Calculated properties

| Compound | System | Functional | Remark | Ta 4f7/2 core-level binding energy relative to EF (calibrated against one experimental peak) [eV] |
|---|---|---|---|---|
| adsorbate-free cubic-phase TaN(100) with structural distortion | surface Ta atom (bonded to 5 N; 0.7 Å below the surface's top heavy atom; one of 16 alike) | PBEsol ΔSCF on r2SCAN+rVV10 geometries | its lab check passed, but had no case like this; the thin slab distorts; the surface is metastable, as it has a lower form; the slab is probably too thin, so it may be 0.4 eV off; its calibration, in a metal, may not carry over | 23.64 |